Computed values

Calculations on P at the C site with added H near the interface between SiO₂ and 4H-SiC(112̄0) (2.1 Å into the 4H-SiC from interface 1) with DFT (r2SCAN) (remark: one site in one model; a metastable level in HSE06; its depth differs with its charge; the same calculation in HSE06 missed its lab check) yield a transition level above valence band of 4H-SiC (+1/0) of 0.49 eV.